Simulation summary

A film, in (110) orientation, of TiFe (with a thickness of about 8 Å) was studied in PBEsol, where its computed band gap Eg equals 0.00 eV.
Within HSE06@PBE, the (0001) surface of β-Si3N4 (space group P63/m) (7.3 Å film) is found to have a computed band gap Eg of 3.36 eV. As measured, bulk Si3N4 (c (cubic), Fd-3m) has a band gap of 4.8 eV.
A (311) film of Au (about 9 Å thick, with Ag for the outermost Au) was studied in PBEsol, where its computed band gap Eg equals 0.00 eV.
Within HSE06, a sheet of SnSb2Te4 (space group R-3m) (1 layer) is found to have a computed band gap Eg of 0.86 eV.